Computed values

Compound  Space group  System  Theory  Remark  Equilibrium Ea for Ir-vacancy-assisted diffusion from the ground-state site, Ir-rich [eV]  O-rich equilibrium activation enthalpy of diffusion via V_Ir, with its most stable site as the zero of energy [eV]
iridium oxide  P42/mnm  Ru impurity, chemical potentials bounded by the elemental phases or spontaneous vacancy formation, competing compounds not considered  optB86b-vdW on r2SCAN geometries  the same calculation in r2SCAN missed its lab check; this route is in doubt  7.42  4.58